r²SCAN gives orthorhombic CoPd<sub>6</sub>Zn<sub>5</sub> in No. 71 a states at the Fermi level of 0.25 per eV per atom.
r²SCAN predicts that monoclinic wolframite-type copper tungstate in No. 13 has an electron density of states mass of 8.2 m_e, an effective density of conduction states at 300 K of 5.8e+20 per cm³, a distance to the next conduction band of its spin of 0.00 eV, a hole mass of 2.8 m_e, a hole density of states mass of 6.8 m_e and an effective density of valence states at 300 K of 4.5e+20 per cm³.
r2SCAN+rVV10 gives triclinic C<sub>14</sub>H<sub>18</sub>Br<sub>2</sub>I<sub>2</sub>N<sub>2</sub> in No. 2 a mean Bader basin volume (C) of 10.2 Å³, a mean Bader basin volume (H) of 6.6 Å³, a mean Bader basin volume (N) of 12.8 Å³, a mean Bader basin volume (I) of 39.1 Å³ and a mean Bader basin volume (Br) of 40.3 Å³.
r²SCAN gives Ba2Sr3In4 in P-3m1 a states at the Fermi level per eV per atom of its element (Ba 5d) of 0.46, a states at the Fermi level per eV per atom of its element (Sr 4d) of 0.50, a states at the Fermi level per eV per atom of its element (In 5s) of 0.039 and a states at the Fermi level per eV per atom of its element (In 5p) of 0.65.
r²SCAN gives tetragonal IrMgRh<sub>14</sub> in No. 123 an interband ε2 (0.5 eV) of 211, an interband ε2 (0.75 eV) of 107, an interband ε2 (1 eV) of 77, an interband ε2 (1.25 eV) of 65, an interband ε2 (1.5 eV) of 52 and an interband ε2 (2 eV) of 27.
r²SCAN gives Ni2CuZn in P4/mmm a unscreened plasma energy of free electrons of 5.70 eV, a least unscreened plasma energy over polarisations of 5.50 eV, a lowest plasmon of 10.92 eV, a plasmonic quality −ε1/ε2 at 633 nm of 0.34, a sunlight absorbed by an opaque piece of 36 % and a daylight through a 10 nm film of 26 %.
r²SCAN gives monoclinic Ag<sub>2</sub>Ba<sub>2</sub>Mg in No. 12 an interband ε2 (3 eV) of 4.4 and an interband ε2 (5 eV) of 3.0.
r2SCAN+rVV10 predicts that C20H16 in P-1 has a mean Bader basin volume (C) of 10.8 Å³ and a mean Bader basin volume (H) of 6.5 Å³.
r2SCAN+U gives YCr3(BO3)4 in R32 a mean spins with what they induce (Cr) of 3 μB.
r²SCAN predicts that LaNiPt4 in P6/mmm has a site moments (Ni) of 0.41 μB.
r²SCAN predicts that tetragonal FeGaZn<sub>2</sub> in No. 139 has a magnetic moment of 0.00 μB/atom.
r2SCAN+rVV10 gives monoclinic Pa<sub>2</sub>Rb<sub>2</sub>Te<sub>6</sub>U in No. 12 a states at the Fermi level of 0.41 per eV per atom.
r²SCAN gives monoclinic Hf<sub>2</sub>In<sub>5</sub>Ni<sub>2</sub>Zr<sub>2</sub> in No. 10 a states at the Fermi level of 0.46 per eV per atom.
r²SCAN gives monoclinic Al<sub>7</sub>Pd<sub>4</sub>Y<sub>3</sub> in No. 12 an electrons per atom (filled shells, Y 4d) of 2.1, a band centre from the Fermi level (filled shells, Y 4d) of -2.38 eV, an electrons per atom (filled shells, Pd 4d) of 9.3, a band centre from the Fermi level (filled shells, Pd 4d) of -3.87 eV, an electrons per atom (filled shells, Al 3p) of 2.2 and a band centre from the Fermi level (filled shells, Al 3p) of -3.07 eV.
r²SCAN gives the 119Sn Mössbauer spectrum of hexagonal Mg<sub>3</sub>Rh<sub>2</sub>RuSn<sub>3</sub> in No. 189 an isomer shift against CaSnO3 or SnO2 (Sn) of 1.73 mm/s, a quadrupole splitting (Sn) of -1.27 mm/s, a field gradient Vzz (Sn) of 13.7 ×10²¹ V/m² and a field gradient's asymmetry (Sn) of 0.89.
r²SCAN gives tetragonal MgNbPd<sub>6</sub> in No. 123 (remark: metallic, and in good metals electrons carry most of the heat) an electronic thermal conductivity by Wiedemann Franz at 300 K of 46 W/(m K), a bulk over shear modulus of 2.32, a longitudinal sound speed of 5.10 km/s, a transverse sound speed of 2.67 km/s, a mean sound speed of 2.99 km/s, a Debye temperature of 359 K and a minimum lattice thermal conductivity of 0.95 W/(m K).